Computed values

compound; space group; case; theory; remark; core-level Zn 2p binding-energy shift (relative to the perfect crystal) [eV]
InGaZnO4; P2/m; W on In's site next to Zn on Ga's site, Ga and Zn ordered in rows, charge +2, on the In site with 6 O at 2.15 to 2.21 Å, atom: Zn with 5 O at 1.96 to 2.18 Å, part of the defect; HSE06 ΔSCF on r2SCAN geometries; such values missed their lab check, which had only other elements; 0.32